Calculated properties

At the PBEsol level, Ca2Ag (space group I4/mmm) shows an average volume per atom of 29.4 Å3/atom. At the PBEsol level, CsNa2As (space group Fm-3m) shows a bulk modulus of 21 GPa. According to LDA, RhAl3S6 (space group R-3, no. 148) has an average volume per atom of 17.0 Å3/atom. At the PET-MAD-S 1.6 (machine-learned potential) level, ordered Sc0.5In0.25Al0.25N (space group C2/m, no. 12) (-2.4% uniaxial strain along [100]) shows an average volume per atom of 10.7 Å3/atom. At the r2SCAN+SOC level, LaIrZn (space group P-6m2, no. 187) shows an average volume per atom of 22.0 Å3/atom. At the PBEsol level, CaLuCo2Ge2 (space group C2/m, no. 12) shows an average volume per atom of 17.5 Å3/atom. According to HSEsol, MgNi (space group P4/mmm) has a softest optical mode frequency at q = 0 (negative if unstable) of 276.1 cm^-1. At the PBEsol level, RaAu2Br6 (space group Immm, no. 71) shows an average volume per atom of 30.9 Å3/atom. At the rSCAN level, ZrCuSn (space group P6_3/mmc, no. 194) shows a formation energy from the elements of -0.41 eV per atom. At the LDA level, cubic CaSiO3 perovskite (-1% uniaxial strain along [001]) shows a computed band gap of 4.38 eV. According to HSE06, Zr2PdN (space group P63/mmc) has a density of electronic states g(E) within roughly 0.2 eV on either side of the Fermi level of 0.636 states/eV per atom. According to HSE06, Cu2ZnTiS2Se2 (space group Fmm2) has a computed direct band gap of 1.619 eV.